[revTPSS] Y3Ni19B10 in C2/m: enthalpy of formation = -0.46 eV per atom